monoclinic hafnium oxide (P2_1/c, no. 14), substitutional N impurity at the O site complexed with a substitutional Sn impurity at the Hf site, charge +1, on the O site with 3 Hf at 2.04 to 2.14 Å, atom: Sn with 6 O at 2.05 to 2.53 Å and 1 N at 2.11 Å, part of the defect by HSE06 ΔSCF on r2SCAN geometries (remark: such values missed their lab check, which had only other elements) → Sn 3d binding energy minus that of tin substituting for hafnium in charge state 0 -0.11 eV
Sn/Au(111) (single adatom) by transition-state theory on r2SCAN+rVV10 (remark: this method missed its lab check on barriers) → jump rate per path along the easiest diffusion direction at 25 °C 1.5e+10 s⁻¹, jump rate per path along the easiest diffusion direction at 100 °C 3.9e+10 s⁻¹
HfZrO4 (Pc), C on O's site next to Ti on Hf's site, polar orthorhombic phase, Hf and Zr in alternate (001) planes, charge +1, spin 1/2, on the O site with 2 Hf and 1 Zr at a mean 2.11 Å, about C1 symmetry, nucleus: O with 2 Hf at 2.12 to 2.24 Å and 2 Zr at 2.15 to 2.24 Å, 4.75 Å from the atom with the most spin by r2SCAN on HSE06 geometries (remark: this charge is never the stable one; in a test radical the isotropic part was over 25% off the all-electron value) → a_iso(¹⁷O) -8.48 MHz, anisotropic part b of the ¹⁷O hyperfine interaction (A∥ = a_iso + 2b) -1.48 MHz
N2H4* → NH2NH* + H* on Cp-precovered Mo(321) (2.4 Cp/nm²), 1.67 nm² cell by harmonic transition-state theory on optB88-vdW//rev-vdW-DF2 (remark: the same calculation in rev-vdW-DF2 missed its lab check on clean surfaces' barriers; the layer has a lower arrangement that the search missed; any barrier to entering the layer is left out) → log10 of the reactive uptake coefficient at 300 °C, excluding site blocking by the layer 0.0
(101) surface of α-cristobalite SiO2 with 4.9 Q³ silanols/nm², band of the Si-Cl stretch of Cl bonded to Si (one mode per cell) at the reacting site after the step O-SiMe3* + SiH2Cl2 → O-SiH2Cl* + SiMe3Cl (earlier: SiMe3(NMe2) binds at O-H and loses NMe2 as HNMe2), 1.6 nm² cell by r2SCAN+rVV10 (remark: the product may have lower forms) → average length of the stretching bonds 2.060 Å, longitudinal interatomic force constant (Cartesian IFC) of the bond 13.8 eV/Å²
diamond cubic silicon, substitutional Ga complexed with substitutional Te, charge 0, spin 1/2, about C3v symmetry, nucleus: Si with 4 Si at 2.36 Å, 4.48 Å from the atom with the most spin, mean of 3 alike, the higher in isotropic coupling's size of 2 such by HSE06 (remark: the cell is far too small for this state; sensitive to the k-mesh; the isotropic part lacks core polarization) → isotropic ²⁹Si hyperfine parameter A_iso -22.9 MHz, b(²⁹Si) (A∥ = a + 2b) 0.07 MHz
Pt2Si (diplatinum silicide) (I4/mmm, no. 139), freestanding 1.65 nm thick membrane with (101) surface orientation, made, 15 atomic layers, both faces Pt-terminated and cut 0.82 Å above the next Si layer by r²SCAN (remark: this method missed its lab check on elements' work functions) → WF 4.99 eV
Cu (copper) (Fm-3m, no. 225), pair of Mg atoms, each substituting for Cu,, 108-site supercell by PBEsol on rescaled r2SCAN geometries (remark: not checked against measurements; only an order of magnitude, with no vibrational entropy) → log₁₀ Keq for the pairing reaction X + Y ⇌ XY at 100 °C (dilute limit, concentrations normalized per host atom) 1.3, log₁₀ Keq for the pairing reaction X + Y ⇌ XY at 400 °C (dilute limit, concentrations normalized per host atom) 1.3
amorphous indium gallium zinc oxide with an atomic ratio of In:Ga:Zn = 3:2:1, Ga atom (bonded to 4 O; 3.07 Å from the defect) at an O vacancy holding one H (charge +1; as H on metal; the missing O was bonded to 2 In and 1 Ga; nearest metals In at 1.9 Å, In at 2.1 Å, Ga at 2.7 Å, Ga at 3.1 Å and Ga at 3.4 Å) by HSE06 on r2SCAN geometries (remark: such values missed their lab check; a learned potential made the glass) → C_Q(⁷¹Ga) -22.5 MHz
α-Al2O3 (R-3c), interstitial Al, net spin 1 μB at charge 0 and 0 μB at charge -1, in a metastable form at charge -1 by HSE06 (remark: a lower electronic state was found; such values missed their lab check) → structural relaxation energy of the q = 0 state from the atomic positions of the q = -1 state 1.47 eV, Huang-Rhys parameter for charge state 0, from the relaxed geometry of charge state -1 28, effective harmonic phonon energy of the q = 0 potential energy curve in the 0/-1 configuration coordinate diagram 44 meV, structural relaxation energy of the q = -1 state from the atomic positions of the q = 0 state 1.48 eV, Huang-Rhys parameter for charge state -1, from the relaxed geometry of charge state 0 27, effective harmonic phonon energy of the q = -1 potential energy curve in the 0/-1 configuration coordinate diagram 48 meV
missing O atom with H added, near the boundary of amorphous La2O3 on amorphous SiO2, 1.6 Å into the amorphous SiO2 from interface 1 by HSE06 (remark: one site in one model) → net spin polarization N↑ − N↓ in charge state -1 0.00 μB, shortest bond length of the H atom, to Si, charge state -1 1.471 Å, IAO charge on the hydrogen atom (q = -1) -0.19 e
germanium-I, substitutional Pd, net spin 0 μB at charge 0 and 1 μB at charge -1 by DD-r2SCAN + one-dimensional multiphonon theory with HSE06 coupling (remark: the spin is unsure; from an extrapolated curve; other routes probably dominate; such values missed their lab check badly, and real capture can be far faster) → σp (direct multiphonon, 300 K, q = -1) 5.2e-19 cm²
dangling bond on an N atom bonded to three Ga, near the Al2SiO5–GaN(0001) interface, 1.1 Å into the GaN from interface 2, the N face, (000-1), of GaN against Al2SiO5, total charge 0, reaction: N-H + H′2 → N-H′ + HH′ by r2SCAN+rVV10 (remark: one path at one site in one model; not checked against measurements) → ΔEIS relative to a lone neutral passivated DB and H2 gas 1.07 eV, energy of the transition state with respect to a lone neutral passivated site and a free H2 molecule 2.59 eV, relative energy of the final state (zero = neutral passivated site alone + H2 gas) 1.07 eV
AlH(CH3)2* dissociation to Al(CH3)2* and H* on the Al/Co-terminated CoAl(110) surface at a preadsorbed Al coverage of 14.3 nm⁻², 0.91 nm² cell by harmonic transition-state theory on optB88-vdW//rev-vdW-DF2 (remark: the same calculation in rev-vdW-DF2 missed its lab check on clean surfaces' barriers) → log10 of the reactive sticking coefficient at 300 °C 0.0
InP (indium phosphide) (F-43m, no. 216), Cu_In at the P core of the 90° Shockley partial dislocation, Burgers vector 1/6⟨112⟩, line along ⟨110⟩, glide plane (111), core structure: glide set, with the double-period reconstruction, one defect per 16.7 Å of line by HSE06 on r2SCAN geometries (remark: not checked against measurements) → ground-state charge of the core-segregated defect with EF at the middle of the band gap -2 e, stable q (bulk site, EF − EV = Eg/2) -2 e, (0/-1) transition level above the bulk valence band maximum for the defect in bulk material 0.21 eV, (-1/-2) transition level above the bulk valence band maximum for the defect in bulk material 0.65 eV
TiB2 (titanium diboride) (P6/mmm, no. 191), Sc solute, rich limits set by the pure elements or spontaneous vacancies, ignoring other compounds by PBEsol on r2SCAN geometries (remark: the same calculation in r2SCAN missed its lab check; may not be converged with the cell's size; this route is in doubt) → Ti-rich equilibrium activation enthalpy of diffusion via V_Ti, with its most stable site as the zero of energy 11.88 eV, Q (V_Ti mechanism, equilibrium, B-rich, from the most stable site) 8.50 eV
the reaction CCO* → C2* + O* on Rh(100) by harmonic transition-state theory on r2SCAN+rVV10//rev-vdW-DF2 (remark: the same calculation in rev-vdW-DF2 missed its lab check on barriers) → log10 of the forward rate constant in s⁻¹ at 200 °C -14.1, log10 of the forward rate constant in s⁻¹ at 300 °C -9.6, log10 of the forward rate constant in s⁻¹ at 400 °C -6.4, 300 °C reverse rate constant per site at unit coverages, log10(k/s⁻¹) -2.9
rock-salt PbSe (Fm-3m), In on Pb's site, with the pure elements as reservoirs by r2SCAN+rVV10 with HSE06 band edges (remark: not checked against measurements) → defect formation enthalpy with the Fermi energy at midgap 0.29 eV, q minimizing the formation energy E_f(q) at EF = Eg/2 above the VBM 1 e
SiC (silicon carbide) (F-43m, no. 216), in compression along [110], other stresses relaxed by r²SCAN (remark: past the first instability in r2SCAN) → d(Si–C) of the most stretched bond at compressive strain εc = 24% 1.854 Å
antipolar orthorhombic (Pbca) ZrO2 with Ca on 6.25% of the cation sites and compensating vacancies on 3.12% of the O sites, clamped to the polar phase's (111) plane at -2% biaxial strain, in its own lowest orientation, one quasi-random Zr30Ca2O62 cell by r2SCAN+rVV10 → average volume per cation 33.48 Å^3, mean of the two in-plane normal stresses (positive in tension) -6.2 GPa
gas-phase reaction MoO2(acac)2 + SiH(NH2)3 → MoH(O)(OSi(NH2)3)(acac)2, second reactant: a molecular model of a hydride on nitride; surface modeled: silicon nitride; acac: acetylacetonate by ωB97M-V//ωB97X-D3(BJ) → Eckart κ(T) for the highest transition state at T = 100 °C 1, Eckart κ(T) for the highest transition state at T = 200 °C 1, Eckart κ(T) for the highest transition state at T = 300 °C 1, Eckart κ(T) for the highest transition state at T = 400 °C 1
CdTe:N (F-43m, N_N = 4.5×10²⁰ cm⁻³, 3.12% of Te sites), periodic array of neutral dopants, at the undoped r2SCAN+rVV10 lattice, no spin-orbit coupling by LAK on r2SCAN geometries (remark: the same calculation in HSE06 missed its lab check) → increase in the optical gap ΔEg,opt -0.004 eV, hole optical mass 0.661 mₑ, unscreened plasma frequency 0.970 eV
polar o-ZrO2 with 12.5% of the cations replaced by Ti, (001) film at -2% biaxial strain, one quasi-random Zr28Ti4O64 cell, uniform polarization reversal through the tetragonal structure by r2SCAN+rVV10 → transition-state volume per cation 32.50 Å^3, calculated VBM–CBM gap (at the transition state) 3.46 eV
amorphous In-Ga-Zn oxide (In:Ga:Zn = 1:1:4), In atom (bonded to 6 O; 3.90 Å from the defect) at an O vacancy (charge +2; the missing O was bonded to 1 In and 3 Zn; nearest metals Zn at 1.8 Å, Zn at 2.0 Å, Zn at 2.2 Å, In at 2.4 Å and Ga at 3.5 Å) by r²SCAN (remark: not checked against measurements; a learned potential made the glass; without the cell's charged background, about 0.2 eV higher per unit of positive charge; with the core hole its sign may differ) → In 1s binding energy shift without final-state effects, relative to the In average in the defect-free film 0.42 eV, initial-state contribution to the In 1s binding energy shift, referenced to the same atom with no defect present 0.28 eV
Ga2O3 (amorphous), O atom (bonded to 3 Ga; 3.45 Å from the defect) at an O vacancy holding two H (charge +2; as one H on metal and a hydroxyl; the missing O was bonded to 3 Ga; nearest metals Ga at 1.9 Å, Ga at 2.3 Å, Ga at 2.5 Å, Ga at 2.7 Å and Ga at 2.9 Å) by r²SCAN (remark: not checked against measurements; a learned potential made the glass; without the cell's charged background, about 0.2 eV higher per unit of positive charge; with the core hole its sign may differ) → O 1s binding energy shift without final-state effects, relative to the O average in the defect-free film 0.57 eV, initial-state contribution to the O 1s binding energy shift, referenced to the same atom with no defect present 0.30 eV
clean NiSi(010) (Pnma setting, b the shortest axis), N atom (bonded to 2 C and Si, and to Si of the surface) of intact adsorbed SiH3(NMe2), coverage 0.89 per nm² by r2SCAN+rVV10 (remark: the thin slab distorts; the surface is metastable, as it has a lower form) → nitrogen–carbon bond length 1.48 Å, nitrogen–silicon bond length 1.87 Å, N–Si bond length to the surface 1.95 Å, perpendicular height above the outermost heavy atom of the adsorbate-free substrate 2.0 Å
Se-substituted zinc blende Zn0.67Mg0.33O (4.17% of anion sites), stress-free, one quasi-random Zn32Mg16O46Se2 cell by r2SCAN+rVV10 (remark: not checked against measurements) → cell parameter a 4.584 Å
clean HfN(100) surface after uptake of 1.2 F atoms/nm², reaction HF(g) → F(surface) + 1/2 H2(g), 0.81 nm² cell by RPBE//r2SCAN+rVV10 (remark: not checked against measurements) → mean differential reaction energy over the range from zero to this coverage -2.31 eV
m-ZrO2 (001) slab in vacuum (P21/c, 6 cation layers), 2×1 cell, bare, doped with 1 Si for Zr per 54 Å² cell, dopants in the middle layers by r2SCAN+rVV10 (remark: not checked against measurements; the doped film is only metastable) → average effective coordination number of Si 4.0, average bond length around silicon 1.665 Å, mean net atomic charge of Si from Bader analysis 3.20 e, bond-vector change averaged over bonds far from the dopants 0.15 Å
beta-silicon nitride (P6_3/m, no. 176), substitutional C impurity at the Si site complexed with a substitutional C impurity at the Si site, net spin 1 μB at charge -1 and 0 μB at charge -2, in a metastable form at charge -1 by r²SCAN (remark: one charge is never the lowest (negative U); such energies were too low in their lab check) → vertical photoluminescence energy for electron capture at charge -1 3.43 eV, E_opt (vertical), hole photoionization to the valence band from charge -1 1.56 eV
NbSi2 (niobium disilicide) (P6_222, no. 180), cleavage along the (0001) plane, C40 structure by r²SCAN (remark: this method missed its lab check; r2SCAN probably overstates the clean faces' magnetism; leaves out plastic flow and lattice trapping) → critical mode-I stress intensity factor from the Griffith criterion 1.39 MPa m^0.5
zinc-blende SiGe (F-43m), Re on Si's site, an ordered alloy, in its lowest form at each charge by r²SCAN (remark: not checked against measurements) → V_rel (q = -1, EF = VBM) 2.6 Å^3, relaxation volume in charge state -1 with the Fermi level at the conduction band minimum 5.4 Å^3, dE_f/dε_∥ ((001) biaxial strain, tension positive, charge state -1, EF = E_VBM) -18 meV/%, slope of defect formation energy vs. tensile strain, uniaxial stress along [110], charge -1, Fermi level at the valence band edge -9 meV/%